At the DD-PBE0 on HSE06 geometries level, the O(i)-Zr(Si) complex in alpha-quartz SiO2 (P3_221) (charge +2, spin 1, about C1 symmetry, nucleus: O with 2 Si at 1.61 to 1.62 Å, 2.57 Å from the atom with the most spin) shows an isotropic ¹⁷O hyperfine coupling a of -1.26 MHz, an axial ¹⁷O hyperfine coupling b (A∥ = a + 2b) of -1.12 MHz, a quadrupole coupling eQVzz/h of ¹⁷O of -5.55 MHz and a net spin on the atom (in its Voronoi cell) of 0.008 electrons.
At the PBEsol on HSE06 geometries level, the Au(Hf) defect in monoclinic HfO2 (charge 0, spin 1/2, about C1 symmetry, nucleus: O with 2 Hf at 2.07 to 2.10 Å and 1 O at 2.36 Å, with the most spin) (remark: this charge is never the stable one) shows an isotropic ¹⁷O hyperfine coupling a of -25.3 MHz, an axial ¹⁷O hyperfine coupling b (A∥ = a + 2b) of -93.0 MHz, a quadrupole coupling eQVzz/h of ¹⁷O of -9.80 MHz and a net spin on the atom (in its Voronoi cell) of 0.619 electrons.